First-principles data

Pca2_1 ZrO2:Sr with 3.12% Sr on the cation sublattice and 1.56% compensating plus 3.12% uncompensated V_O on the O sublattice, stress-free, one quasi-random Zr31SrO61 cell, single domain, axis 1 the long one and 3 along the polarization as counted from fluorite
functional: LDA
remark: not checked against measurements
piezoelectric charge constant d33: -5.9 pm/V
piezoelectric charge constant d31: 2.1 pm/V
piezoelectric charge constant d32: -3.3 pm/V
piezoelectric charge constant d15: -0.3 pm/V
piezoelectric charge constant d24: 9.5 pm/V
effective piezoelectric coefficient d33,f of a clamped film along c: -6.26 pm/V

anion-doped polar o-Hf0.5Zr0.5O2 with 1.56% of the anion sites occupied by C and 1.56% of the O sites vacant as charge compensation, stress-free, one quasi-random Hf16Zr16CO62 cell, single domain, axis 1 the long one and 3 along the polarization as counted from fluorite
functional: r2SCAN+rVV10
remark: not checked against measurements
piezoelectric charge constant d33: -1.4 pm/V
piezoelectric charge constant d31: -2.3 pm/V
piezoelectric charge constant d32: -2.0 pm/V
piezoelectric charge constant d15: -1.9 pm/V
piezoelectric charge constant d24: 9.4 pm/V
effective piezoelectric coefficient d33,f of a clamped film along c: -2.72 pm/V

polar orthorhombic (Pca21) Hf0.5Zr0.5O2 with Mg on 6.25% of the cation sites and Ta on 12.5% of the cation sites, stress-free, one quasi-random Hf13Zr13Ta4Mg2O64 cell, single domain, axis 1 the long one and 3 along the polarization as counted from fluorite
functional: r2SCAN+rVV10
remark: not checked against measurements
piezoelectric charge constant d33: -2.3 pm/V
piezoelectric charge constant d31: -4.3 pm/V
piezoelectric charge constant d32: -2.1 pm/V
piezoelectric charge constant d15: -3.2 pm/V
piezoelectric charge constant d24: 7.5 pm/V
effective piezoelectric coefficient d33,f of a clamped film along c: -4.10 pm/V